DFT results

Crystal	Space group	Method	Refractive index at 589 nm approximately along c*	n(589 nm) at 3° from the a axis	Refractive index along the b axis at 589 nm
lithium scandium bromide (Li3ScBr6)	C2	r2SCAN+rVV10 shifted to the HSE06 gap	1.92	1.93	1.94